{"compound": "La3Zn8In3", "space_group": "Immm", "method": "r²SCAN", "electronic DOS at the Fermi energy [per eV per atom]": 0.43}